Crystal, Case, Theory, Remark, Result
surface-hydroxylated m-ZrO2(-111) (4.5 OH_br/nm²), "O atom (in C12H10Co2O6; bonded to C; one of 5 alike) of reacted dicobalt hexacarbonyl tert-butylacetylene (rearranged), coverage 0.75 per nm²", r2SCAN on r2SCAN+rVV10 geometries, other products may be lower, Bader charge of O (ground state) -1.17 e; range of the initial-state O 1s shifts over the like atoms (highest less lowest) 0.54 eV
α-cristobalite SiO2(101) slab with single (Q3) silanols at a coverage of 4.9 nm⁻², "O atom (in C10H10O3Y; bonded to O and C; one of 2 alike) of the adsorbed product of the step O-Y(C5H5)2* + O3 → O-Y(C5H5)(C5H5O3)* (earlier: YCp3 binds at O-H and loses Cp as CpH), coverage 0.61 per nm²", r2SCAN on r2SCAN+rVV10 geometries, "the product may have lower forms; less sure, as electrons probably drifted into a level that the hole pulls down", "Bader charge of O (with the core hole, counting its charge) -0.28 e; adsorbate's gain of Bader electrons with the core hole (which overstates the charge transfer) 0.07"
pristine monoclinic HfO2(001), "O atom (bonded to H and O, and to Hf of the surface) of intact adsorbed H2O2, coverage 0.95 per nm²", r2SCAN on r2SCAN+rVV10 geometries, "the surface is metastable, as it has a lower form; at best metastable, as a reacted form is lower; a bond of the surface opens; less sure, as electrons probably drifted into a level that the hole pulls down", "Bader charge of O (with the core hole, counting its charge) -0.54 e; adsorbate's gain of Bader electrons with the core hole (which overstates the charge transfer) 0.30"
hydroxylated α-Al2O3(0001) surface with 15.3 bridging OH groups per nm², "surface O atom (bonded to 2 Al, and to Al of the adsorbate; level with the adsorbate-free surface's top heavy atom) beside the adsorbed product of the step O-AlMe(OiPr)* + H2O → O-Al(OH)(OiPr)* + CH4 (earlier: AlMe2(OiPr) monomer binds at O-H and loses Me as CH4), coverage 0.73 per nm²", r2SCAN on r2SCAN+rVV10 geometries, the product may have lower forms, "Bader charge of O (ground state) -1.65 e; Bader charge of O (with the core hole, counting its charge) -0.92 e"
β-gallium oxide, "Li_{Ga}-N_{O} associate, charge +3, on the O site with 3 Ga at 1.84 to 1.94 Å and the Ga site with 4 O at 1.84 to 1.87 Å", r2SCAN meta-GGA, -, Bader charge of O (one atom 1.4 Å from the defect's centre) -0.67 e; Bader charge of O (one atom 1.8 Å from the defect's centre) -0.62 e; Bader charge of O (one atom 2.2 Å from the defect's centre) -1.32 e; Bader charge of O (one atom 2.7 Å from the defect's centre) -1.31 e; Bader charge of Ga (one atom 2.7 Å from the defect's centre) 1.88 e; Bader charge of O (one atom 2.9 Å from the defect's centre) -1.30 e
pristine (001) facet of C54-type TiSi2, "O atom (bonded to C and Si; one of 2 alike) of intact adsorbed Si(OEt)4, coverage 0.64 per nm²", r2SCAN on r2SCAN+rVV10 geometries, "the thin slab distorts; the surface is metastable, as it has a lower form", "Bader charge of O (ground state) -1.37 e; Bader charge of O (with the core hole, counting its charge) -0.80 e; adsorbate's gain of Bader electrons with the core hole (which overstates the charge transfer) 0.61; range of the initial-state O 1s shifts over the like atoms (highest less lowest) 0.11 eV"
(111) face of silicon in which each topmost atom carries one OH, "surface O atom (bonded to 2 H and Si; donating an H bond to Br, donating an H bond to O; 0.1 Å below the adsorbate-free surface's top heavy atom) beside reacted HBr (split into Br (with no bond to the surface) and H (on O)), coverage 0.87 per nm²", r2SCAN on r2SCAN+rVV10 geometries, an idealized termination; other products may be lower, "Bader charge of O (ground state) -1.46 e; Bader charge of O (with the core hole, counting its charge) -0.92 e"
H-terminated Ge(100)-(2×1) (one H per dimer atom), "O atom (in HO3; bonded to O, and to Ge of the surface) of reacted O3 (turned into HO3 (with H from the slab, on Ge)), coverage 0.78 per nm²", r2SCAN on r2SCAN+rVV10 geometries, "other products may be lower; less sure, as electrons probably drifted into a level that the hole pulls down", "Bader charge of O (with the core hole, counting its charge) -0.34 e; adsorbate's gain of Bader electrons with the core hole (which overstates the charge transfer) 0.38"
uncovered (111) face of palladium, "O atom (bonded to C; O-C 1.17 Å; one of 2 alike) of intact adsorbed Mo(CO)6, coverage 0.95 per nm²", r2SCAN on r2SCAN+rVV10 geometries, "at best metastable, as a reacted form is lower", "Bader charge of O (ground state) -1.14 e; Bader charge of O (with the core hole, counting its charge) -0.74 e; adsorbate's gain of Bader electrons with the core hole (which overstates the charge transfer) 0.84; range of the initial-state O 1s shifts over the like atoms (highest less lowest) 0.18 eV"
bare anatase TiO2(101), "O atom (bonded to C; one of 4 alike) of intact adsorbed W(CO)6, coverage 0.86 per nm²", r2SCAN on r2SCAN+rVV10 geometries, -, "Bader charge of O (ground state) -1.15 e; Bader charge of O (with the core hole, counting its charge) -0.70 e; adsorbate's gain of Bader electrons with the core hole (which overstates the charge transfer) 0.08; range of the initial-state O 1s shifts over the like atoms (highest less lowest) 0.09 eV"
hexagonal germanium dioxide, "Hf_{Ge}-H_{i} associate, charge +1", r2SCAN meta-GGA, -, Bader charge of O (one atom 3.4 Å from the defect's centre) -1.25 e; Bader charge of Ge (one atom 3.5 Å from the defect's centre) 2.51 e; Bader charge of O (one atom 3.6 Å from the defect's centre) -1.25 e; Bader charge of Ge (one atom 3.7 Å from the defect's centre) 2.52 e; Bader charge of O (one atom 3.9 Å from the defect's centre) -1.26 e; Bader charge of Ge (one atom 4.3 Å from the defect's centre) 2.53 e
W(001)/orthorhombic Hf0.5Zr0.5O2/W(001) stack with 6.0 extra O atoms per nm², O atom (bonded to 2 Hf at 2.12 to 2.23 Å and 2 Zr at 2.20 to 2.33 Å; 3.2 Å from the defect's centre; 4.0 Å into the orthorhombic Hf0.5Zr0.5O2 from the electrode's outer plane that the polarization points towards) at interstitial O (1.9 Å into the orthorhombic Hf0.5Zr0.5O2 from the electrode's outer plane that the polarization points towards) in a stack, r2SCAN meta-GGA, "one small model of the interface; the stack has a lower, rebuilt form; includes a wider rearrangement of the stack", Bader charge of O (ground state) -1.38 e; gain of electrons on the atom with a core hole (in the bands within about 1 eV of the Fermi level) 0.00